crystal & space group & case & method & calculated widest gap in the density of states around E$_F$ [eV] & calculated highest occupied to lowest unoccupied eigenvalue gap [eV] \\
\hline
Ga4NAs2Sb & I-42m & C substituting for N, 1 in 4 & HSE06 & 1.008 & 0.000 \\
sodium tricyanomethanide & P-1 & oxygen dopant on a nitrogen site (O$_{N}$) (site 1 of 3), 1 in every 18 substituted & PBEsol & 1.432 & 1.432 \\
Bi$_2$Sb$_4$S$_2$Te$_7$ & P3m1 & neutral bismuth vacancy (V$_{Bi}$) (next to 6 Te), supercell size: 45 atoms & r²SCAN+D3(BJ) & 0.249 & 0.000 \\
GeSi$_5$ & C2 & neutral silicon antisite on the germanium site (Si$_{Ge}$), supercell size: 48 atoms & SCAN & 0.744 & 0.744 \\